Computed values

r2SCAN+rVV10 run on Al₂InNaTe₄ (I422) finished: calculated density = 4.95 g/cm^3, energy relative to competing phases = 17 meV/atom, E_coh = 3.29 eV atom⁻¹
r2SCAN+rVV10 run on Zn₂Rb₂TeS₄ (C2/m) finished: calculated density = 3.82 g/cm^3, E_coh = 3.11 eV atom⁻¹
DFT-r2SCAN run on Lu3In3SiF22 (Fm-3m) finished: calculated density = 4.61 g/cm^3, energy relative to competing phases = 32 meV/atom, E_coh = 5.03 eV atom⁻¹
r2SCAN+rVV10 run on BiPbRhBa (Cmcm) finished: calculated density = 9.30 g/cm^3, energy relative to competing phases = 33 meV/atom, E_coh = 4.02 eV atom⁻¹, Fermi-level density of states = 0.47 per eV per atom
r2SCAN+rVV10 run on fcc Sn finished: calculated density = 7.35 g/cm^3, E_coh = 3.28 eV atom⁻¹, Fermi-level density of states = 0.501 per eV per atom; vs experiment: Sn (phase not stated): density = 7.3 g/cm³ (293 K, higher of two allotrope values), cohesive energy = 301 kJ/mol, or 3.12 eV per atom (atomization enthalpy at 0 K)
DFT-r2SCAN run on Sn₂ZrS₆ (P3̄1m) finished: calculated density = 3.88 g/cm^3, E_coh = 4.18 eV atom⁻¹
r2SCAN+rVV10 run on CrAcS₃ (R3̄c) finished: calculated density = 5.95 g/cm^3, energy relative to competing phases = 51 meV/atom, E_coh = 5.15 eV atom⁻¹
r2SCAN+rVV10 run on Ba₃H₄I₂ (P3m1) finished: calculated density = 4.89 g/cm^3, energy relative to competing phases = 16 meV/atom, E_coh = 3.29 eV atom⁻¹
r2SCAN+D4 run on AuSeCl (P2₁/c) finished: calculated density = 6.64 g/cm^3
DFT-r2SCAN run on TcYSi (P4/nmm) finished: calculated density = 6.20 g/cm^3, E_coh = 5.64 eV atom⁻¹, Fermi-level density of states = 0.747 per eV per atom
r2SCAN+rVV10 run on Ti₂Pb₃O₇ (Pmmn) finished: calculated density = 8.05 g/cm^3, energy relative to competing phases = 26 meV/atom, E_coh = 5.61 eV atom⁻¹
DFT-r2SCAN run on HgKSb (P6₃/mmc) finished: calculated density = 5.78 g/cm^3, energy relative to competing phases = -56 meV/atom, E_coh = 1.75 eV atom⁻¹, Fermi-level density of states = 0.03 per eV per atom
DFT-r2SCAN run on La₂Te₃Cl (P2₁/c) finished: calculated density = 6.27 g/cm^3, energy relative to competing phases = 3 meV/atom, E_coh = 4.63 eV atom⁻¹, Fermi-level density of states = 0.03 per eV per atom
vdW-DF3-opt2 run on Zr₄ONCl₄ (P3̄m1) finished: calculated density = 5.00 g/cm^3, energy relative to competing phases = 98 meV/atom, Fermi-level density of states = 0.40 per eV per atom
DFT-r2SCAN run on CrCdO₄ (I4₁/amd) finished: calculated density = 4.88 g/cm^3, energy relative to competing phases = 40 meV/atom, E_coh = 4.33 eV atom⁻¹; vs experiment: CrCdO4 (phase not stated): density = 4.5 g/cm³
r2SCAN+D3 run on Bi₂TeS₂ (R3̄m) finished: calculated density = 7.00 g/cm^3, energy relative to competing phases = 88 meV/atom